Computed values

| formula | space group | system | theory | remark | result |
|---|---|---|---|---|---|
| Cd2Zn2SSe3 | P3m1 | neutral H interstitial, 32-atom cell, from the pure elements | DFT-HSE06 | doubtful: it includes the strain energy of another functional's geometry | formation energy 2.57 eV |
| Hg4MgCa3As4 | P1, No. 1 | - | DFT-r2SCAN | - | formation energy -0.64 eV/atom |
| AuKSeS | I4/m, No. 87 | - | PBEsol+D3 | doubtful: it includes the strain energy of another functional's geometry | formation energy -0.56 eV/atom |
| Sc4CoSb | C2/c | neutral Sc-on-Sb antisite, 24-atom cell, from the pure elements | DFT-HSE06 | doubtful: it includes the strain energy of another functional's geometry | formation energy 3.43 eV |
| Cd2MgO3 (100) | Cmc21, No. 36 | 5.3-Å-thick slab | DFT-r2SCAN | - | ionization energy 5.69 eV |
| VTi2ZrN4 | F222, No. 22 | neutral Ti monovacancy (site 1 of 2), supercell size: 32 atoms | DFT-HSE06 | - | density of states within about 0.4 eV of the Fermi level 0.166 states/eV per atom; net spin moment of the cell 0.013 μB; largest spin moment on one atom 1.936 μB |
| Pb3S2Se | P4/mmm | neutral Pb vacancy (next to 6 S), 24-atom cell | DFT-r2SCAN | - | theoretical widest gap near the Fermi level 0.742 eV; theoretical gap between filled and empty levels 0.000 eV |
| FePt5 | C2/m | - | DFT-PBEsol | - | density of states within about 0.4 eV of the Fermi level 1.022 states/eV per atom; largest spin moment on one atom 3.179 μB |
| Zn6Ca5Sr (100) | Cmmm, No. 65 | 7.8-Å-thick slab | HSE12 | - | work function 3.10 eV |
| Mg2AgAlS4 | I-42m | - | optB88-vdW | - | theoretical widest gap near the Fermi level 2.395 eV; theoretical gap between filled and empty levels 2.395 eV |
| Ga2MnSrGe | P2/m, No. 10 | Si substitutional on Ga, 1/12 substitution | DFT (LDA) | - | density of states within about 0.4 eV of the Fermi level 0.573 states/eV per atom; spin polarisation near the Fermi level 16.55 %; net spin moment of the cell 2.786 μB; largest spin moment on one atom 1.453 μB |
| Sc2AsS | R-3m | (11-20) surface, 7.5 Å film | DFT-r2SCAN | - | density of states within about 0.2 eV of the Fermi level 0.560 states/eV per atom |
| PbMg4P2As2 | P4/mmm, No. 123 | neutral Pb self-interstitial, 36 atoms per supercell, pure elements as reference | r²SCAN+rVV10 | doubtful: it includes the strain energy of another functional's geometry | formation energy 2.36 eV |
| Th3P4-type La3Se4 | - | - | DFT-PBEsol | - | density of states within about 0.4 eV of the Fermi level 0.674 states/eV per atom |
| Mo5S3Se7 | Cm | sheet, 1 layer | HSE06+D3(BJ) | - | theoretical band gap 1.98 eV |
| Ni3CuAu5 | Fmm2, No. 42 | - | SevenNet-0 (machine-learned potential) | doubtful: it relaxed to a cell whose proportions differ from the given one's by over 8% | bulk modulus 148 GPa |
| Cu3SrGe2 (110) | C2/m, No. 12 | 3.9-Å-thick slab | DFT-r2SCAN | - | surface energy 1.08 J/m2 |
| Cd2SeTe | Cm | (010) surface, 4.5 Å film | DFT-HSE06 | - | surface energy 0.19 J/m2 |
| GaIn3PAs3 | P1, No. 1 | Sb substitutional on As (next to 4 In), 1/12 substitution | DFT-r2SCAN | - | lattice constant a 4.222 Å; lattice constant b 7.315 Å; lattice constant c 7.320 Å; mean distance from the doped site to its 4 nearest neighbours 2.752 Å; change in volume per atom 1.416 % |
| Bi3In3Te2Se4 | P1, No. 1 | - | DFT-PBEsol | - | volume 30.1 Å³/atom |
| Y4ScCu5 | P4/mmm | (110) surface, 7.2 Å film | DFT-HSE06 | doubtful: it includes the strain energy of another functional's geometry | surface energy 1.20 J/m2 |
| TlScK2Cl6 | R3, No. 146 | Sr substitutional on K (site 1 of 2), 1/8 substitution | DFT-r2SCAN | - | lattice constant a 7.473 Å; lattice constant c 19.64 Å; mean distance from the doped site to its 6 nearest neighbours 2.918 Å; change in volume per atom 0.083 % |
| Ca3Sr4 | I4/mmm, No. 139 | - | HLE17 | - | density of states within about 0.2 eV of the Fermi level 1.578 states/eV per atom |
| BSe (boron monoselenide) | P-3m1, No. 164 | ultrathin sheet, layer count 2 | r²SCAN+D3(BJ) | - | electron affinity 2.75 eV |